r2SCAN+rVV10 run on 6-atom Al nucleus on H-terminated Si(111) (1 H per top Si), lowest-lying isomer found, unreacted with the support (remark: this method missed its lab check; the intact adatom is only metastable; a larger cell may hold a lower, longer shape; rests on an intact structure that is metastable against reacting with the surface; the heaped form may be barely stable, or a saddle) finished: binding energy per atom against isolated adatoms (positive if bound) = 1.38 eV, energy to detach one atom as an isolated adatom = 2.45 eV